- VB2O4 (space group C2/c): r2SCAN+U magnetic moment per atom 0.0 Bohr magnetons per atom
- PbGaF7 (space group Imma): r2SCAN+rVV10 DOS effective mass of electrons m_de 0.74 m0, valence-band DOS effective mass 14.70 m0, minimum energy separation to the next conduction band for states near the CBM 1.06 eV, minimum directional electron effective mass 0.71 m0, electron effective mass in the heaviest direction 0.83 m0, absolute CBM offset between spin channels 0.00 eV
- Ca5Pt3 (space group P63/mcm), (10-12) surface: DFT (r2SCAN) surface energy 0.7 J m⁻²
- CaNi3B2 (space group P6/mmm): DFT (r2SCAN) magnetic moment per atom 0.0 Bohr magnetons per atom
- TlCuSc2SeS3 (space group P2/m): r2SCAN+rVV10 average volume per atom 21 A^3/atom
- Li2CaSiS4 (space group I-42m): r2SCAN+rVV10 ρ_calc 2.29 g/cm³, energy relative to competing phases -4 meV atom⁻¹, atomisation energy per atom 4.36 eV atom⁻¹
- Hf3HgB4Bi (space group P3m1): DFT-PBEsol magnetic moment per atom 0.0 Bohr magnetons per atom
- ScGaTeS2 (space group P-3m1): HSE06+D3 formation energy from the elements -1.3 eV atom⁻¹
- YOs2B2 (space group P4/nmm): DFT (r2SCAN) magnetic moment per atom 0.0 Bohr magnetons per atom
- ScTe2 (space group C2/m), (001) surface: rev-vdW-DF2 WF 5.3 eV
- K2YBiTe4 (space group P2/m): r2SCAN+rVV10 average volume per atom 36 A^3/atom
- CoGeTeO6 (space group P42nm): DFT (r2SCAN) maximum local magnetic moment 2.55 Bohr magnetons, spontaneous magnetization 0.00 T, abs((N_↑ − N_↓)/(N_↑ + N_↓)) at E_F 0.00 %, energy gain of the FM state over the most stable alternative spin configuration -8 meV per magnetic atom
- InRh3Te2S3 (space group P212121): DFT (r2SCAN) ε_elec from r2SCAN 23.42
- MgMnTa4O12 (space group Cmmm), (100) surface plane: DFT (r2SCAN) surface energy 1.0 J m⁻²
- Rb7Al6Si6 (space group Fmmm): DFT-PBEsol shear modulus of elasticity 4 GPa, Young's modulus 10 GPa
- Ru11TcO47Br (space group P1): optB86b-vdW average volume per atom 16 A^3/atom
- TiAgB (space group P-3m1): DFT (r2SCAN) shear modulus of elasticity 83 GPa, Young's modulus 207 GPa
- BaTiN2 (space group Pbca): hybrid DFT (HSE06) calculated direct band gap 2.58 eV, calculated band gap with SOC 2.58 eV
- Lu3AsS3 (space group Pm-3m): r2SCAN+rVV10 ρ_calc 7.21 g/cm³, energy relative to competing phases 127 meV atom⁻¹, atomisation energy per atom 5.75 eV atom⁻¹
- K2Ag2PdTe3 (space group P-4m2): DFT (r2SCAN) shear modulus of elasticity 9 GPa, Young's modulus 24 GPa
- KMnO2 (space group Cmcm): r2SCAN+U maximum local magnetic moment 3.19 Bohr magnetons, spontaneous magnetization 0.00 T, energy gain of the FM state over the most stable alternative spin configuration -53 meV per magnetic atom
- Li2MgGeSe4 (space group I-42m): r2SCAN+rVV10 magnetic moment per atom 0.0 Bohr magnetons per atom
- Ti9O17 (space group C2/m): DFT (r2SCAN) (remark: the magnetic order is undecided) magnetic moment per atom 0.0 Bohr magnetons per atom
- TiGeSi (space group Fdd2), (100) surface plane: DFT (r2SCAN) WF 3.8 eV
- ThB4O8 (space group C2/m): hybrid DFT (HSE06) magnetic moment per atom 0.0 Bohr magnetons per atom
- In8Ge7O24(CO4) (space group Cm): DFT (r2SCAN) average volume per atom 13 A^3/atom
- Ba7Cd2Te8 (space group R-3m): r2SCAN+rVV10 shear modulus of elasticity 16 GPa, Young's modulus 41 GPa
- TlCaAl3Si5O16 (space group P-1): r2SCAN+rVV10 ρ_calc 3.46 g/cm³, energy relative to competing phases 37 meV atom⁻¹, atomisation energy per atom 6.35 eV atom⁻¹
- Bi2MoO6 (space group P-421m): r2SCAN+rVV10 ρ_calc 7.53 g/cm³, energy relative to competing phases 51 meV atom⁻¹, atomisation energy per atom 4.86 eV atom⁻¹; vs observed: Bi2MoO6 (γ, Pca21): density 8.25 g/cm³ (X-ray density, X-ray diffraction)
- Co8Au (space group I4/mmm): DFT (r2SCAN) B_0 203 GPa
- CuGeSbTe (space group P-421m): r2SCAN+rVV10 calculated electronic band gap 0.0 eV
- BiGaSn2O8 (space group Immm): DFT (r2SCAN) ρ_calc 7.46 g/cm³, energy relative to competing phases 47 meV atom⁻¹, atomisation energy per atom 4.47 eV atom⁻¹